gas-phase conversion of AlH2F to AlH3 via protonolysis by H2 with release of HF by PW6B95-D3(BJ)//ωB97X-D3(BJ) → enthalpy change from reactants to products at 298 K 178.0 kJ/mol
gas-phase conversion of Al(C2H5)2Cl to Al(C2H5)Cl2 via protonolysis by HCl with release of C2H6 by PBE0-D3(BJ)//ωB97X-D3(BJ) → enthalpy change from reactants to products at 298 K -164.7 kJ/mol
gas-phase protolysis Ti(N(CH3)2)2Cl2 + HCOOH → Ti(N(CH3)2)(HCOO)Cl2 + HN(CH3)2 by PW6B95-D3(BJ)//ωB97X-D3(BJ) (remark: the same calculation in ωB97M-V missed its lab check on transition metals' reaction enthalpies) → enthalpy change from reactants to products at 298 K -38.2 kJ/mol
gas-phase ligand exchange between WCl5 and Ga(CH3)3 to form W(CH3)Cl4 and Ga(CH3)2Cl by CCSD(T)//ωB97X-D3(BJ) (remark: not checked against measurements; strong spin-orbit coupling is left out) → enthalpy change from reactants to products at 298 K -58.2 kJ/mol
protolysis reaction Al(CH3)2Cl(g) + (CH3)3CNH2(g) → Al((CH3)3CNH)(CH3)Cl(g) + CH4(g) by CCSD(T)//ωB97X-D3(BJ) → enthalpy change from reactants to products at 298 K -96.7 kJ/mol
gas-phase ligand exchange between SiBr4 and SiH2I2 to form SiBr3I and SiH2BrI by PW6B95-D3(BJ)//ωB97X-D3(BJ) (remark: not checked against measurements) → enthalpy change from reactants to products at 298 K 0.8 kJ/mol
insertion MoO2Br2(g) + SiHCl(g) → MoO2(SiHBrCl)Br(g) by r2SCAN-D4//ωB97X-D3(BJ) (remark: the same calculation in ωB97M-V missed its lab check on transition metals' reaction enthalpies; a species has a lower, rearranged form) → enthalpy change from reactants to products at 298 K -167.5 kJ/mol
gas-phase conversion of Hf(NH2)2F2 to Hf(NH2)3F via protonolysis by NH3 with release of HF by r2SCAN-D4//ωB97X-D3(BJ) (remark: the same calculation in ωB97M-V missed its lab check on transition metals' reaction enthalpies) → enthalpy change from reactants to products at 298 K 119.6 kJ/mol
gas-phase conversion of Pt(OH)Cl(CO)2 to Pt(OH)2(CO)2 via protonolysis by H2O with release of HCl by ωB97M-V//ωB97X-D3(BJ) (remark: this method missed its lab check on transition metals' reaction enthalpies) → enthalpy change from reactants to products at 298 K 89.0 kJ/mol, Gibbs free energy of the products relative to the reactants at 100 °C and 1 bar 89.1 kJ/mol, Gibbs free energy of the products relative to the reactants at 200 °C and 1 bar 89.0 kJ/mol, Gibbs free energy of the products relative to the reactants at 300 °C and 1 bar 88.8 kJ/mol, Gibbs free energy of the products relative to the reactants at 400 °C and 1 bar 88.5 kJ/mol
insertion VCl4(g) + SiCl2(g) → V(SiCl3)Cl3(g) by CCSD(T)//ωB97X-D3(BJ) (remark: the same calculation in ωB97M-V missed its lab check on transition metals' reaction enthalpies) → enthalpy change from reactants to products at 298 K -128.7 kJ/mol
homogeneous gas-phase silylation step ReCl5 + Si2H6 → Re(SiH3)Cl4 + SiH3Cl by PW6B95-D3(BJ)//ωB97X-D3(BJ) (remark: not checked against measurements; strong spin-orbit coupling is left out) → enthalpy change from reactants to products at 298 K -60.1 kJ/mol
gas-phase reaction Mo(CO)5 + Si(NH2)(OSiH3)3 → MoH(NHSi(OSiH3)3)(CO)5, second reactant: a molecular model of an amino group on oxide; surface modeled: silicon oxynitride by PW6B95-D3(BJ)//ωB97X-D3(BJ) (remark: not checked against measurements; the pair has a much lower bound form, so the molecule may stay on the site instead; the path may end in a higher isomer of the product) → enthalpy change from reactants to products at 298 K 22.1 kJ/mol
protolysis reaction Ga(CH3)3(g) + CH3CH(CH3)OH(g) → Ga(CH3CH(CH3)O)(CH3)2(g) + CH4(g) by r2SCAN-D4//ωB97X-D3(BJ) → enthalpy change from reactants to products at 298 K -96.4 kJ/mol
gas-phase protolysis Cu(hfac)(vtms) + N2H4 → Cu(NH2NH)(vtms) + Hhfac, Hhfac: hexafluoroacetylacetone (enol), hfac: hexafluoroacetylacetonate, vtms: vinyltrimethylsilane, SiC5H12 by r2SCAN-D4//ωB97X-D3(BJ) (remark: the same calculation in ωB97M-V missed its lab check on transition metals' reaction enthalpies) → enthalpy change from reactants to products at 298 K 156.2 kJ/mol
insertion TaI5(g) + GeH2(g) → Ta(GeH2I)I4(g) by r2SCAN-D4//ωB97X-D3(BJ) (remark: the same calculation in ωB97M-V missed its lab check on transition metals' reaction enthalpies; the bond is only partly broken in the product) → enthalpy change from reactants to products at 298 K -183.2 kJ/mol
gas-phase conversion of Zr(OH)F3 to Zr(OH)2F2 via protonolysis by H2O with release of HF by PBE0-D3(BJ)//ωB97X-D3(BJ) (remark: the same calculation in ωB97M-V missed its lab check on transition metals' reaction enthalpies) → enthalpy change from reactants to products at 298 K 46.5 kJ/mol
gas-phase conversion of GeCl3OH to GeCl2(OH)2 via protonolysis by H2O with release of HCl by CCSD(T)//ωB97X-D3(BJ) → enthalpy change from reactants to products at 298 K 20.1 kJ/mol
gas-phase conversion of ZnH(C2H5) to ZnH2 via protonolysis by H2 with release of C2H6 by CCSD(T)//ωB97X-D3(BJ) → enthalpy change from reactants to products at 298 K -30.3 kJ/mol
gas-phase reaction Cu[MeC(NMe)2] + OH → Cu(CH3NC(CH3)NCH2) + H2O, Me-amd: N,N'-dimethylacetamidinate by r2SCAN-D4//ωB97X-D3(BJ) (remark: the same calculation in ωB97M-V missed its lab check on transition metals' reaction enthalpies) → enthalpy change from reactants to products at 298 K -189.1 kJ/mol
the gas-phase oxidative addition MoI4 + H2 → MoH2I4 by r2SCAN-D4//ωB97X-D3(BJ) (remark: the same calculation in ωB97M-V missed its lab check on transition metals' reaction enthalpies) → enthalpy change from reactants to products at 298 K 100.5 kJ/mol
gas-phase ligand exchange between RuHCl3 and SiH4 to form RuH2Cl2 and SiH3Cl by CCSD(T)//ωB97X-D3(BJ) (remark: not checked against measurements; a ground state's spin is unsure) → enthalpy change from reactants to products at 298 K -82.8 kJ/mol
gas-phase conversion of TiH2Br2 to TiH3Br via protonolysis by H2 with release of HBr by ωB97M-V//ωB97X-D3(BJ) (remark: this method missed its lab check on transition metals' reaction enthalpies) → enthalpy change from reactants to products at 298 K 187.9 kJ/mol, Gibbs free energy of the products relative to the reactants at 100 °C and 1 bar 179.8 kJ/mol, Gibbs free energy of the products relative to the reactants at 200 °C and 1 bar 177.6 kJ/mol, Gibbs free energy of the products relative to the reactants at 300 °C and 1 bar 175.5 kJ/mol, Gibbs free energy of the products relative to the reactants at 400 °C and 1 bar 173.4 kJ/mol
gas-phase conversion of SiH(CH3)3 to SiHBr(CH3)2 via protonolysis by HBr with release of CH4 by CCSD(T)//ωB97X-D3(BJ) → enthalpy change from reactants to products at 298 K -103.8 kJ/mol
the gas-phase reaction MoOF4 + Si(OCH3)(OSiH3)3 → Mo(OSi(OSiH3)3)(CH3O)F4, second reactant: a molecular model of a methoxy group; surface modeled: silica by ωB97M-V//ωB97X-D3(BJ) (ωB97X-V for some structures) (remark: not checked against measurements) → enthalpy change from reactants to products at 298 K -17.3 kJ/mol, Gibbs free energy of the products relative to the reactants at 100 °C and 1 bar 52.9 kJ/mol, Gibbs free energy of the products relative to the reactants at 200 °C and 1 bar 72.2 kJ/mol, Gibbs free energy of the products relative to the reactants at 300 °C and 1 bar 91.2 kJ/mol, Gibbs free energy of the products relative to the reactants at 400 °C and 1 bar 110.2 kJ/mol